Compound & Symmetry & Case & Functional & Remark & As 3d E_B(defective) − E_B(pristine) in the initial-state picture for an atom 1.4 Å from the defect centre [eV] & ΔE_B(As 3d) relative to the perfect crystal (initial state, mean of 2 atoms 3.0 Å from the defect centre) [eV] & ΔE_B(As 3d) relative to the perfect crystal (initial state, mean of 2 atoms 3.3 Å from the defect centre) [eV] & As 3d E_B(defective) − E_B(pristine) in the initial-state picture for an atom 4.1 Å from the defect centre [eV] & As 3d E_B(defective) − E_B(pristine) in the initial-state picture for an atom 4.4 Å from the defect centre [eV] \\
\hline
zinc-blende GaAs & F-43m & Be on Ga's site next to Sn on Ga's site, charge 0 & r2SCAN & such values missed their lab check; one k-point can split like atoms by about 0.3 eV & 0.07 & -0.27 & 0.27 & -0.30 & 0.32 \\